{"compound": "TaMo5N6", "space_group": "C2/m", "system": "+2.4% uniaxial deformation along [010]", "method": "PBEsol", "atomic volume [Å3/atom]": 10.1}
{"compound": "Ba2SrCaTi4O12", "space_group": "I4/mmm", "system": "+2% isotropic strain within the (110) plane", "method": "PET-OMat-S (machine-learned potential)", "atomic volume [Å3/atom]": 12.9}
{"compound": "AlBN2", "space_group": "R3m", "system": "-0.5% isotropic strain within the (0001) plane", "method": "PBE", "remark": "without LO-TO splitting", "highest phonon wavenumber at q = 0 (without LO–TO splitting) [cm^-1]": 1007}
{"compound": "Ba2NbZrO6", "space_group": "P4/mmm", "system": "-4.5% isotropic strain within the (100) plane", "method": "SCAN", "calculated band-gap energy [eV]": 0.00}
{"compound": "PdNi7Si4", "space_group": "P-3m1", "system": "under 5 GPa pressure", "method": "PBE", "atomic volume [Å3/atom]": 11.2}
{"compound": "YScGa4N6", "space_group": "Cm", "system": "-1.2% biaxial strain in the (001) plane", "method": "rev-vdW-DF2", "remark": "doubtful", "harmonic mean of the directional hole effective masses [m0]": 1.401}
{"compound": "TlBiSe2", "space_group": "R-3m", "method": "PET-MAD-S 1.6 (machine-learned potential)", "atomic volume [Å3/atom]": 30.1}
{"compound": "Pb3SnRu2O9", "space_group": "P4/mmm", "system": "+1% biaxial strain in the (100) plane", "method": "PBEsol", "density of states within about 0.4 eV of the Fermi energy [states/eV per atom]": 0.382, "spin polarization near the Fermi level [%]": -16.47, "largest local magnetic moment (spin contribution) [μB]": 0.961, "strain energy [meV atom⁻¹]": 2.665, "average in-plane stress (tensile positive) [GPa]": 3.260}